Computed values

anti-K2NiF4-type Ca₄Sb₂O, (101) surface plane, Ca-terminated, with Sb beneath, from the bulk band edges
functional: HSE06
E_vac − E_VBM: 3.4 eV

Ca₃SiO in #74, (110) surface plane, terminated by a half layer of CaSi, with Ca beneath, from the bulk band edges
functional: r2SCAN
E_vac − E_VBM: 2.4 eV

BaNd₂CoO₅ in #71, (013) surface plane, CoO-terminated, with O beneath, from the bulk band edges
functional: HSE06
remark: 4f levels left out
E_vac − E_VBM: 4.8 eV

Li₃Ga(BO₃)₂ in #2, (011) surface plane, Li-terminated, with LiO₂ beneath, from the bulk band edges
functional: HSE06
E_vac − E_VBM: 7.4 eV

In2S3 in Cc, (010) surface, ending in InS2 over InS, from the bulk band edges
functional: r2SCAN+rVV10
E_vac − E_VBM: 6.0 eV

strontium cobalt tungstate in #14, (001) surface plane, terminated by 2 O, with CoW beneath, from the bulk band edges
functional: HSE06
E_vac − E_VBM: 6.3 eV

CaAl₂Ge₂O₈ in #147, (10-10) surface plane, terminated by a half layer of CaO₂, with AlGeO beneath, from the bulk band edges
functional: HSE06
E_vac − E_VBM: 8.1 eV

Li₂CeP₂ in #164, (10-12) surface plane, P-terminated, with Li beneath, from the bulk band edges
functional: HSE06
E_vac − E_VBM: 4.8 eV

K2Nd(NO3)5·2H2O in Fdd2, (110) surface, ending in O (out of O3H) over O, NO (out of NO2), half a plane of N, O (out of NO2), OH, O2H, K, NO2, O2H (out of O3H) and O2H, from the bulk band edges
functional: HSE06
remark: 4f levels left out
E_vac − E_VBM: 8.7 eV

stannite Cu₂BeSnS₄, (001) surface plane, terminated by a half layer of Cu, with 2 S beneath, from the bulk band edges
functional: r2SCAN
E_vac − E_VBM: 4.7 eV

AgRh(SO4)2 in C2/m, (110) surface, ending in half a plane of O over S, half a plane of O and 2 O, from the bulk band edges
functional: HSE06
E_vac − E_VBM: 9.8 eV

CaHfSiO5 in C2/c, (110) surface, ending in O over CaSiO, O and O, from the bulk band edges
functional: r2SCAN
E_vac − E_VBM: 7.1 eV

ordered GeSe₀.₂₅S₀.₇₅ in #6, (103) surface plane, terminated by S (out of GeSeS), with Ge, Ge, a half layer of S and GeSeS beneath, from the bulk band edges
functional: HSE06
E_vac − E_VBM: 5.0 eV

Na₂BeGeO₄ in #14, (001) surface plane, O-terminated, with Be beneath, from the bulk band edges
functional: r2SCAN
E_vac − E_VBM: 6.4 eV

trititanium pentoxide in #13, (100) surface plane, terminated by a half layer of O, with O and Ti beneath, from the bulk band edges
functional: r2SCAN+U
E_vac − E_VBM: 4.5 eV

SrCa3F8 in Pm-3m, (110) surface, ending in Ca2F4 over SrCaF4, from the bulk band edges
functional: r2SCAN
E_vac − E_VBM: 7.9 eV

BaSnO₂ in #14, (010) surface plane, BaSnO-terminated, with O beneath, from the bulk band edges
functional: r2SCAN
E_vac − E_VBM: 3.6 eV

betaII-lithium zinc silicate, (120) surface plane, Li-terminated, with O, Zn, a half layer of O and LiO beneath, from the bulk band edges
functional: HSE06
E_vac − E_VBM: 7.1 eV

InGeTe3 in R-3, (10-14) surface, ending in Te over InTe and Ge, from the bulk band edges
functional: HSE06
E_vac − E_VBM: 5.7 eV

α-BaZr(PO₄)₂ in #12, (100) surface plane, O-terminated, with O and P beneath, from the bulk band edges
functional: r2SCAN
E_vac − E_VBM: 9.6 eV

double perovskite Ca₂ScSbO₆, (010) surface plane, terminated by 2 O, with Ca beneath, from the bulk band edges
functional: r2SCAN
E_vac − E_VBM: 7.1 eV

AgCoF3 in R-3c, (01-12) surface, ending in F over Co, from the bulk band edges
functional: HSE06
E_vac − E_VBM: 6.6 eV

cubic perovskite barium titanate, (100) surface plane, terminated by a half layer of TiO₂, with BaO beneath, from the bulk band edges
functional: r2SCAN
E_vac − E_VBM: 6.1 eV

C₈H₁₂CoN₂O₄S in #26, (100) surface plane, H-terminated, with N beneath, from the bulk band edges
functional: r2SCAN+rVV10
E_vac − E_VBM: 5.2 eV